NbP (I4_1md, #109), NbAs-type phase, stretched in the [001] direction under uniaxial stress conditions by r2SCAN meta-GGA → distance between the Nb-P neighbours that the load stretches most (at 0% tensile strain) 2.540 Å, distance between the Nb-P neighbours that the load stretches most (at 1% tensile strain) 2.547 Å, distance between the Nb-P neighbours that the load stretches most (at 2.5% tensile strain) 2.558 Å, distance between the Nb-P neighbours that the load stretches most (at 5% tensile strain) 2.578 Å, distance between the Nb-P neighbours that the load stretches most (at 7.5% tensile strain) 2.598 Å, distance between the Nb-P neighbours that the load stretches most (at 10% tensile strain) 2.620 Å